Calculated properties

[optB88-vdW//rev-vdW-DF2] the reaction Co(CH2CHCH2)(CO)3(g) + 4 SiH2I2(g) → CoSi2(s) + 2 SiI4(g) + CH3CHCH2(g) + 3 CO(g) + 7/2 H2(g) (remark: this method missed its lab check, putting depositions too far uphill): reaction energy (electronic) = 0.48 eV, free energy of reaction, ΔG_r, at 200 °C and a partial pressure of 1 bar for each gas = -2.11 eV, free energy of reaction, ΔG_r, at 300 °C and a partial pressure of 1 bar for each gas = -2.61 eV, free energy of reaction, ΔG_r, at 400 °C and a partial pressure of 1 bar for each gas = -3.10 eV
[LAK on r2SCAN geometries] amorphous InGaZnO4 quenched at 3 K/ps, O atom (bonded to 1 In, 1 Ga and 2 Zn; 3.17 Å from the defect) at interstitial H (charge -1; as a hydroxyl; nearest metals Ga at 2.4 Å, Zn at 2.5 Å, Zn at 2.9 Å, Zn at 2.9 Å and Ga at 3.1 Å) (remark: such values missed their lab check; a learned potential made the glass; metals trap two of the electrons, and in HSE06 such forms are almost never as stable as charge +1): ¹⁷O NMR quadrupolar coupling parameter C_Q = -2.97 MHz
[B2GP-PLYP-D3(BJ)//ωB97X-D3(BJ)] the gas-phase dissociative ionization e⁻ + CoH(CO) → Co(CO) + H⁺ + 2 e⁻ (remark: not checked against measurements): minimum energy thermochemically required for the reaction at 0 K = 16.77 eV
[PBE0-D3(BJ)] gaseous AlH3(OMe2): d(Al-H), centre to ligand = 1.598 angstrom, d(Al-O), centre to ligand = 1.982 angstrom, IAO net atomic charge on the central aluminum atom = 0.57 e, Bader partial charge on the Al centre = 2.29 e
[ωB97X-D3(BJ)] gaseous GeCl3(NH2)⁺, doublet, cation of: aminotrichlorogermane: net atomic charge of germanium in the Hirshfeld scheme = 0.52 e, lowest Hirshfeld (stockholder) charge at any one chlorine centre = 0.00 e, most positive stockholder (Hirshfeld) charge of any Cl atom = 0.01 e, Hirshfeld partial charge on the amido ligand = 0.46 e, Hirshfeld atomic spin population of germanium = 0.03, lowest spin population on an individual chlorine atom from Hirshfeld analysis = 0.00
[PBE0-D3(BJ)/SMD//B3LYP-D4] aqueous cleavage of the Si-O bond of Si(CH3)-O at a corner of the cage Si4O6, whose other corners bear H (a cluster model of a low-k organosilicate) by F⁻, 3 further explicit waters, etchant at 1 mol/L, associative path (remark: this method missed its lab check; the change with temperature is unreliable): decadic logarithm of the Eyring–Polanyi rate per bond in s⁻¹ at 80 °C with etchant at 1 mol dm⁻³ = 4.0
[ωB97M-V//ωB97X-D3(BJ)] gas-phase dissociation InMe(OiPr)⁻ → InMe + OiPr⁻ (remark: not checked against measurements): dissociation energy at 0 K = 1.95 eV
[r2SCAN + a Boltzmann size-effect model] Al6Re [Cmcm], (011) top surface, current along [100], single crystal with fully diffuse surfaces (remark: not checked against measurements; its bulk resistivity comes from a calculation that missed its lab check): resistivity at 295 K for a film thickness of 5 nm = 148 micro-ohm cm, resistivity at 295 K for a film thickness of 10 nm = 117 micro-ohm cm, resistivity at 295 K for a film thickness of 20 nm = 101 micro-ohm cm
[DFT (PBEsol)] amorphous SiO2 with 4.1 OH per nm², band of the Si-O stretch of OH bonded to Si (mixed with the bend of OH bonded to Si; the higher in wavenumber of 2 such; one mode per cell) at the reacting site before the step O-SiHCl2* + H2O → O-SiHCl(OH)* + HCl (earlier: SiHCl3 binds at O-H and loses Cl as HCl), 1.5 nm² cell (remark: not checked against measurements; one small patch, and a learned potential made the glass; rough, from few k-points): IR intensity per cell summed over both in-plane directions = 32 km/mol
[RPBE//rev-vdW-DF2] cleavage of fluorine from surface-bound SiFI3, with SiI3 and F both staying adsorbed, on NiSi2(111) terminated by silicon (remark: not checked against measurements): ΔE_r (each adsorbed species calculated separately) = -0.98 eV
[PBEsol + non-self-consistent spin-orbit coupling on rescaled r2SCAN geometries] RhSi [P213], free-standing (111) slab, 1.08 nm thick,, 16 atomic layers, unlike faces with the top one Rh-terminated and cut 0.81 Å above the next Si layer, 300 K, current along [1-21] (remark: not checked against measurements): G_ball/W (ΔE_F = -0.2 eV) = 2.75 G₀/nm, G_ball/W (ΔE_F = -0.1 eV) = 3.24 G₀/nm, G_ball/W (ΔE_F = +0.1 eV) = 1.82 G₀/nm, G_ball/W (ΔE_F = +0.2 eV) = 1.25 G₀/nm
[LAK] O vacancy in an W(110)–a-HfO2–W(110) sandwich containing 6.2 surplus O atoms per nm², 5.7 Å from the electrode's outer plane at interface 1, in the amorphous HfO2, at a site bonded to 4 Hf, 8.8×10¹³ per cm² (remark: one site in one model; includes another atom's leaving its site; the charge is unsure): charge state q(E_F = E_F,electrode) = 2 e